Simulation summary

When substitutional Ga on the Si site near the interface of SiO2 on the polar faces of GaN (2.0 Å into the amorphous SiO2 from interface 1, the Ga face, (0001), of GaN against SiO2, at a site bonded to 4 O) is calculated with TASK (remark: one site in one model; the same calculation in HSE06 missed its lab check), the transition level above valence band of GaN (0/-1) is 0.17 eV.
We ran HISS on a Ga dangling bond (backed by three N) with Mg in place of the Ga near the interface of Si3N4 on the polar faces of GaN (0.6 Å into the GaN from interface 1, the Ga face, (0001), of GaN against Si3N4) (remark: one site in one model; a metastable level in HSE06; the defect moves or rebonds away from this site; the same calculation in HSE06 missed its lab check) and found that its transition level above valence band of GaN (-1/-2) is 3.27 eV.
When Ga-vacancy defect near the interface of a pseudomorphically strained Al0.5Ga0.5N epilayer on GaN(0001) (1.6 Å into the Al0.5Ga0.5N from interface 1, the Ga face, (0001), of GaN against Al0.5Ga0.5N, at a site bonded to 4 N) is calculated with HISS (remark: one site in one model; the defect moves or rebonds away from this site; the same calculation in HSE06 missed its lab check), the transition level above valence band of GaN (+3/0) is 1.00 eV.
We ran HISS on an N vacancy near the interface of HfO2 on GaN(0001) (0.9 Å into the GaN from interface 2, the N face, (000-1), of GaN against HfO2, at a site bonded to 3 Ga + 1 Hf) (remark: one site in one model; one charge is only metastable; the same calculation in HSE06 missed its lab check) and found that its transition level above valence band of GaN (-1/-2) is 4.32 eV and its transition level above valence band of GaN (-1/-3) is 4.08 eV.
When O on N's site near the interface of Al2O3 on GaN(0001) (1.1 Å into the GaN from interface 2, the N face, (000-1), of GaN against Al2O3, at a site bonded to 1 Al + 3 Ga) is calculated with TASK (remark: one site in one model; one charge is only metastable; the same calculation in HSE06 missed its lab check), the transition level above valence band of GaN (+1/-1) is 3.67 eV.
We ran TASK on Ga-vacancy defect near the interface of a pseudomorphically strained Al0.25Ga0.75N epilayer on GaN(0001) (3.6 Å into the GaN from interface 1, the Ga face, (0001), of GaN against Al0.25Ga0.75N, at a site bonded to 4 N) (remark: one site in one model; one charge is only metastable; the defect moves or rebonds away from this site; includes a wider rearrangement of the stack; the same calculation in HSE06 missed its lab check) and found that its transition level above valence band of GaN (+4/+3) is -0.62 eV.